crystal; symmetry; case; theory; remark; result
Sn2AlTi5; No. 140; -; MGGAC; -; DOS near E_F (about ±0.4 eV) 0.997 states/eV per atom
SnIn2Au6; No. 12; neutral indium monovacancy, 27-atom simulation cell; DFT-PBEsol; -; DOS near E_F (about ±0.4 eV) 0.323 states/eV per atom
NbPd14Al; P4/mmm; neutral Pd vacancy (site 4 of 5), 32-atom cell; DFT (r2SCAN); -; DOS near E_F (about ±0.4 eV) 0.865 states/eV per atom
Al5CoSc; No. 123; manganese atom occupying a cobalt lattice site, 1 in every 4 substituted; TM; -; DOS near E_F (about ±0.4 eV) 0.396 states/eV per atom
GaAg3Mg4; No. 123; zinc atom occupying a silver lattice site (site 2 of 2), 1 in every 12 substituted; SOGGA11; doubtful; DOS near E_F (about ±0.4 eV) 0.349 states/eV per atom
Pd2AuSn4; R-3m; neutral Sn-on-Au antisite, 28-atom cell; rev-vdW-DF2; -; DOS near E_F (about ±0.4 eV) 0.353 states/eV per atom
Ir5Sn7; I4mm; -; DFT (r2SCAN); -; DOS near E_F (about ±0.4 eV) 0.354 states/eV per atom
hP12-WB2; P63/mmc; -; DFT-PBEsol; -; DOS near E_F (about ±0.4 eV) 0.275 states/eV per atom
Al2Zr2Si2C5; No. 166; neutral antisite aluminum on the zirconium sublattice, 33-atom simulation cell; DFT-PBEsol; -; DOS near E_F (about ±0.4 eV) 0.117 states/eV per atom
AIS; No. 31; arsenic atom occupying a sulfur lattice site (next to 1 Ag and 3 In), 1 in every 16 substituted; DFT (r2SCAN); -; DOS near E_F (about ±0.4 eV) 0.132 states/eV per atom
Pd3IrSc2Si4; No. 21; -; rev-vdW-DF2; -; DOS near E_F (about ±0.4 eV) 0.437 states/eV per atom
PtIr8; No. 139; -; r²SCAN+D3(BJ); -; DOS near E_F (about ±0.4 eV) 0.953 states/eV per atom
SnPt6Mg; No. 123; neutral antisite platinum on the tin sublattice, 32-atom simulation cell; hybrid DFT (HSE06); -; DOS near E_F (about ±0.4 eV) 0.637 states/eV per atom
AlZn4Sr2Ge3; No. 115; neutral antisite aluminum on the zinc sublattice (site 1 of 3), 30-atom simulation cell; hybrid DFT (HSE06); -; DOS near E_F (about ±0.4 eV) 0.182 states/eV per atom
tetragonal yttrium dicarbide; -; -; DFT-PBEsol; -; DOS near E_F (about ±0.4 eV) 0.251 states/eV per atom
RuSc6P2; No. 157; -; optB88-vdW; -; DOS near E_F (about ±0.4 eV) 1.067 states/eV per atom
AuBa2; No. 139; neutral gold monovacancy, 27-atom simulation cell; DFT (r2SCAN); -; DOS near E_F (about ±0.4 eV) 0.942 states/eV per atom
copper(III) fluoride; No. 204; cadmium atom occupying a copper lattice site, 1 in every 8 substituted; BEEF-vdW; -; DOS near E_F (about ±0.4 eV) 0.524 states/eV per atom
Au7Mn; No. 12; molybdenum atom occupying a manganese lattice site, 1 in every 4 substituted; EV93; -; "DOS near E_F (about ±0.4 eV) 0.345 states/eV per atom; spin polarisation near the Fermi level -4.99 %; total spin magnetic moment of the cell 14.92 Bohr magnetons; largest on-site spin moment 4.068 Bohr magnetons"
FeCuGe4; Fmmm; Mo substituting for Fe, 1 in 4; DFT (LDA); -; DOS near E_F (about ±0.4 eV) 0.458 states/eV per atom
BiSn4In10; No. 87; neutral indium monovacancy (10-fold site), 30-atom simulation cell; DFT (r2SCAN); doubtful; DOS near E_F (about ±0.4 eV) 0.374 states/eV per atom
SnIrRuTi; No. 119; neutral antisite ruthenium on the tin sublattice, 32-atom simulation cell; DFT (r2SCAN); -; DOS near E_F (about ±0.4 eV) 0.349 states/eV per atom
ZrAgZnSn; Pmmm; Ta substituting for Zr, 1 in 8; HSE12; -; DOS near E_F (about ±0.4 eV) 0.267 states/eV per atom
Ga2Rh3V; No. 123; -; DFT-PBEsol; -; DOS near E_F (about ±0.4 eV) 0.571 states/eV per atom
Pt2La2PAsO2; No. 99; -; hybrid DFT (HSE06); -; DOS near E_F (about ±0.4 eV) 0.274 states/eV per atom
Mo2Si; I4/mcm; Nb substituting for Mo, 1 in 16; DFT (r2SCAN); -; DOS near E_F (about ±0.4 eV) 0.690 states/eV per atom
L12 Ni3Sn; Pm-3m; Na substituting for Sn, 1 in 8; DFT-PBEsol; -; "DOS near E_F (about ±0.4 eV) 1.023 states/eV per atom; spin polarisation near the Fermi level -4.33 %; largest on-site spin moment 0.043 Bohr magnetons"
FeZrF6; Fm-3m; neutral F vacancy, 32-atom cell; r²SCAN+rVV10; doubtful: the run may have ended in a false, metastable or unconverged electronic or spin state; "DOS near E_F (about ±0.4 eV) 0.175 states/eV per atom; spin polarisation near the Fermi level -99.94 %"
ThCr2Si2-type SrCo2Si2; I4/mmm; -; DFT (r2SCAN); -; DOS near E_F (about ±0.4 eV) 0.450 states/eV per atom
CoNb3; No. 223; -; DFT (LDA); -; DOS near E_F (about ±0.4 eV) 1.038 states/eV per atom
Al6CoRh2Ru3; No. 71; neutral antisite cobalt on the ruthenium sublattice (site 2 of 2), 24-atom simulation cell; hybrid DFT (HSE06); -; DOS near E_F (about ±0.4 eV) 0.200 states/eV per atom
Zr2Hf3Ge3; No. 193; titanium atom occupying a zirconium lattice site, 1 in every 8 substituted; hybrid DFT (HSE06); -; DOS near E_F (about ±0.4 eV) 0.378 states/eV per atom